Computed values

* bare TiN(100) surface, reaction MoO2Br2 → MoO2Br2* (between the inhibitors) at a full inhibitor layer of aniline (bound by aniline → C6H6N* + ½ H2; 4.5 per nm²), cell footprint 1.78 nm², gas pressure set to 10 Pa: transition-state theory on r2SCAN+rVV10 (remark: not checked against measurements; from a constrained structure, not a true saddle; its electronic state is in doubt; the top may be a constrained point on the way into the layer; with estimated vibrations) Arrhenius activation energy of the reaction from the adsorbed state (400 °C) 0.90 eV, log10 of the prefactor of the reaction from the adsorbed state in s⁻¹ (400 °C) 12.2, log10 of the rate constant of the reaction from the adsorbed state in s⁻¹ (400 °C) 5.4